First-principles data

Within r2SCAN, an O atom (bonded to 2 Ga and 1 Zn; 3.91 Å from the defect) at interstitial H (charge -1; as a hydroxyl; nearest metals Ga at 2.5 Å, In at 2.7 Å, In at 2.9 Å, In at 2.9 Å and Zn at 3.0 Å) in non-crystalline InGaZnO4 (remark: such values missed their lab check; a learned potential made the glass; it may ionize in a larger cell; metals trap two of the electrons, and in HSE06 such forms are almost never as stable as charge +1; includes a lasting rearrangement of the glass) is found to have a quadrupole coupling C_Q of ¹⁷O of 5.66 MHz and a field-gradient asymmetry η of 0.56.